{"formula": "SrCuP", "sg": "F-43m, cubic", "xc": "r²SCANh", "calculated smallest direct gap [eV]": 1.233}